First-principles data

K(110) on CoSi(001) (FeSi structure) was studied in r²SCAN+rVV10, where its W_sep equals 1.22 J/m2, its W_adh (upper limit 2 × metal surface energy) equals 0.26 J/m2, its Young's contact angle equals 0 deg and its equilibrium interfacial distance d0 equals 2.42 Å.

Within r²SCAN+rVV10, copper aluminum oxide (01−12) with a palladium(111) overlayer (remark: this method failed a lab check: a work of adhesion's change between two substrates) is found to have a W_sep of 1.42 J/m2, a W_adh (upper limit 2 × metal surface energy) of 1.42 J/m2 and a Young's contact angle of 104 deg.

the Sr3BiN(110) (Pm-3m)/InGaSb2(100) (P-4m2) [zincblende (110)] interface was studied in r²SCAN+rVV10, where its W_sep equals 0.73 J/m2, its shortest interfacial contact distance equals 2.14 Å and its interface dipole equals -2.81 eV.

the lead titanate (100) (P4mm)/strontium hafnate (010) (Pnma) interface was studied in r²SCAN+rVV10, where its W_sep equals 3.07 J/m2, its shortest interfacial contact distance equals 1.91 Å and its interface dipole equals 2.01 eV.

Within r²SCAN+rVV10, Rh(111) on Al2O3(0001) (corundum structure) (remark: this method failed a lab check: a work of adhesion's change between two substrates) is found to have a W_sep of 1.35 J/m2, a W_adh (upper limit 2 × metal surface energy) of 1.35 J/m2 and a Young's contact angle of 120 deg.

I4/mmm TiAl3(112) on Pm-3m TmIn3(111) was studied in r²SCAN+rVV10, where its W_sep equals 1.91 J/m2, its shortest interfacial contact distance equals 2.76 Å and its junction contact potential equals 0.14 eV.

Within r²SCAN+rVV10, P21/m MoTe2(001) on Cmcm BaPd(111) is found to have a W_sep of 0.98 J/m2, a shortest interfacial contact distance of 2.67 Å and a junction contact potential of 2.17 eV.

Within r²SCAN+rVV10, the iron(111) (Im-3m)/lanthanum oxide (0001) (P-3m1) interface (remark: this method failed a lab check: work of separation) is found to have a W_sep of 2.14 J/m2.

the dimolybdenum boride (211) (I4/mcm)/scandium antimonide (100) (Fm-3m) interface was studied in r²SCAN+rVV10, where its W_sep equals 2.67 J/m2, its shortest interfacial contact distance equals 2.32 Å and its junction contact potential equals 0.42 eV.

Within r²SCAN+rVV10, N-terminated tungsten carbide-type tantalum nitride (0001) with a chromium(110) overlayer is found to have a W_sep of 5.60 J/m2, a W_adh (upper limit 2 × metal surface energy) of 5.60 J/m2, a Young's contact angle of 38 deg and an equilibrium interfacial distance d0 of 1.34 Å.

the AuSn4(010) (Ccce)/iron diselenide (010) (Pnnm) interface was studied in r²SCAN+rVV10 (remark: this method failed a lab check: work of separation), where its W_sep equals 0.85 J/m2.

the InGaP2(112) (P-4m2) [zincblende (110)]/silver indium sulfide (110) (I-42d) interface, lattice match 2 was studied in r²SCAN+rVV10, where its W_sep equals 1.44 J/m2, its shortest interfacial contact distance equals 2.32 Å and its interface dipole equals -0.27 eV.

Fm-3m Co2MnSi(211) on P21/c La2SiO5(10-1) was studied in r²SCAN+rVV10 (remark: this method failed a lab check: work of separation), where its W_sep equals 1.22 J/m2.

Within r²SCAN+rVV10, the Nb2B3(010) (Cmcm)/dicalcium germanide (100) (Pnma) interface (remark: this method failed a lab check: work of separation) is found to have a W_sep of 2.03 J/m2.

the calcium pyrotantalate (110) (Fd-3m)/SrBi2O4(100) (C2/m) interface was studied in r²SCAN+rVV10, where its W_sep equals 0.54 J/m2, its shortest interfacial contact distance equals 1.96 Å and its interface dipole equals 1.56 eV.

the Ca4Bi2O(001) (I4/mmm)/GeAsSe(001) (Pnna) interface was studied in r²SCAN+rVV10, where its W_sep equals 0.45 J/m2, its shortest interfacial contact distance equals 3.09 Å and its interface dipole equals -0.13 eV.